Crystal & Symmetry & System & Functional & Result & observed \\
\hline
half-Heusler MgNiBi & F$\bar{4}$3m & - & GGA-PBEsol & Allen–Dynes logarithmic average frequency 13.7 meV; electron–phonon coupling constant times mean square phonon energy 81 meV² & - \\
AlSCl & Pmn2$_{1}$ & - & r2SCAN+rVV10 & mean atomic volume 23 Å^3/atom & - \\
L21 ScPt$_{2}$In & - & - & r2SCAN meta-GGA & calculated VBM–CBM gap 0.0 eV & - \\
SrPd$_{2}$In$_{2}$ & P4/nmm & wavelength: 633, thickness: 10 & PBEsol, for the best-conducting or the mean polarisation & energy of the lowest-lying plasmon mode for the most conducting or the mean polarization 10.12 eV & - \\
GeF$_{2}$ (germanium difluoride) & Pnma & - & r2SCAN meta-GGA & mass per unit volume 3.74 g/cm³; energy above the convex hull of competing phases 17 meV/atom; cohesive energy E$_{c}$ 4.05 eV/atom & GeF2 (P212121): cohesive energy 4.19 eV per atom (heats of formation); GeF2 (orthorhombic, P212121): density 3.64 g/cm³ (298 K) \\
corundum-type rhodium(III) oxide & - & - & r2SCAN meta-GGA & shear modulus 112 GPa; Young's modulus E 293 GPa & - \\
PbGeBr$_{2}$Cl$_{2}$ & Pm & - & optB86b-vdW & mass per unit volume 4.80 g/cm³ & - \\
Li$_{4}$Y$_{3}$Pd$_{4}$Sb$_{4}$ & P$\bar{4}$3m & - & a learned potential, quasi-harmonic to first order, on a structure that the potential relaxed and DFT didn't & thermal expansion coefficient along the c axis at 300 K from a machine-learned potential 13.2 10⁻⁶/K & - \\